First-principles data

Crystal  System  Method  Remark  Result
(3 NH2 + 1 NH3) per 4 top Al atoms on AlN(0001)  reaction N-H* + Hf(OiPr)4 → N-Hf(OiPr)3* + iPrOH (Hf(OiPr)4 = tetraisopropoxohafnium), 1.00 nm² cell  r²SCAN+rVV10  this method missed its lab check on barriers; a lower path may exist; crowded by its periodic images; the polar slab has an unscreened field  activation energy Ea referenced to the adsorbed state 0.93 eV; apparent barrier (transition state vs. separated reactants) -0.48 eV
MoCl5 on B-precovered Mo(110) (23.2 B/nm²)  1.12 nm² cell  optB88-vdW//rev-vdW-DF2  the same calculation in rev-vdW-DF2 missed its lab check on clean surfaces; an adsorbed state may be short-lived; it may split as it lands; it binds differently on the clean surface  ΔΔE_ads vs. clean surface (positive = weaker binding) 4.78 eV
a-InGaZnO4 model prepared by cooling at 3 K/ps  O atom (bonded to 2 In and 1 Ga; to 2 In, 1 Ga and 1 Zn without the defect; 3.67 Å from the defect) at interstitial H (charge +1; as a hydroxyl; nearest metals Zn at 2.3 Å, Ga at 2.4 Å, In at 2.5 Å, In at 2.8 Å and Zn at 3.0 Å)  LAK on r²SCAN geometries  such values missed their lab check; a learned potential made the glass; includes a lasting rearrangement of the glass  ¹⁷O quadrupole coupling constant (C_Q) 4.77 MHz
pristine W(110)  reaction benzotriazole → C6H4N3* + H* (by C-H scission), 1.13 nm² cell  r²SCAN+rVV10  -  net Bader charge of the reacting W atom at the TS 0.28 e; net Bader charge of the reacting C atom at the TS -0.41 e; net Bader charge of the reacting H atom at the TS -0.10 e
hydrogen-terminated Si(001)-2×1 surface  reaction SnCl2(g) + H* → SnHCl2* (insertion in a surface bond) at a surface Ge atom next to Ge, 2.36 nm² cell  HSE06-D3(BJ)//r²SCAN+rVV10 with a CCSD(T) cluster correction  not checked against measurements  forward barrier from the adsorbed state 1.52 eV; ΔE‡ relative to separated reactants 0.83 eV; activation barrier for the reverse reaction 1.53 eV; effective barrier (largest climb from any state to a later one along the reaction path) 1.52 eV
aqueous equilibrium [Sn(H2O)5]²⁺ + C2H4O7P2⁴⁻ ⇌ [Sn(C2H4O7P2)(H2O)2]²⁻ + 3 H2O  ligand, in any protonation state: 1-hydroxyethane-1,1-diphosphonate  PBE0-D3(BJ)/SMD//B3LYP-D4 with no outer waters  the same calculation in ωB97M-V/SMD missed its lab check; the method's mean absolute error on like measurements is 8.8 log units  log10 of the stability constant at 25 °C 42.6
amorphous In-Ga mixed oxide with a molar In-to-Ga ratio of 1:1  In atom (bonded to 5 O; to 6 O without the defect; 2.72 Å from the defect) at an O vacancy (charge 0; the missing O was bonded to 2 In and 1 Ga; nearest metals Ga at 1.5 Å, In at 1.7 Å, In at 2.7 Å, Ga at 3.1 Å and Ga at 3.2 Å)  r2SCAN  not checked against measurements; a learned potential made the glass; with the core hole its sign may differ  In 1s BE shift (initial state only) vs. mean In BE of the defect-free film 0.29 eV; defect-induced initial-state shift in the In 1s binding energy of the same atom 0.34 eV
gas-phase dissociative electron attachment e⁻ + BHMe2 → BHMe⁻ + CH3  -  B2GP-PLYP-D3(BJ)//ωB97X-D3(BJ)  not checked against measurements  thermochemical reaction threshold ΔE(0 K) 4.48 eV